Simulation summary

Formula  Symmetry  Theory  Energy of mixing from Ag2HgGeS4 and Ag2HgGeTe4 in the I-42m structure [meV/atom]
monoclinic HgAg₂GeTe₂S₂  C2  vdW-DF  2.144